Computed values

## gas-phase reaction Rh2Cl2(PF3)4 → Rh2Cl2(PF3)3 + PF3
a collision-limit estimate on r²SCAN-D4//PBE0-D3(BJ) with Lindemann falloff results
remark: not checked against measurements; the program warned about an electronic state
lg(k_upper / s⁻¹) at 300 °C, 100 Pa of N₂: -2.3